Crystal; Symmetry; System; Method; BSE-calculated cross-section σ at the first peak of the nitrogen K-edge NEXAFS spectrum [Mb]
rhombohedral LiBe3NOF8; R3, rhombohedral; element: N; the Bethe-Salpeter equation for an X-ray absorption spectrum (on r²SCAN's bands); 15.51
monoclinic (NF3)(CF4); Pc, monoclinic; -; the Bethe-Salpeter equation for an X-ray absorption spectrum (on r²SCAN's bands); 24.96
orthorhombic ZnN2O2F4; Pmmn, orthorhombic; -; the Bethe-Salpeter equation for an X-ray absorption spectrum (on r²SCAN's bands); 17.14
trigonal Zn2NOF5; P31m, trigonal; -; the Bethe-Salpeter equation for an X-ray absorption spectrum (on r²SCAN's bands); 17.03
rhombohedral Li7N2H; R-3m, rhombohedral; -; the Bethe-Salpeter equation for an X-ray absorption spectrum (on r²SCAN's bands); 2.17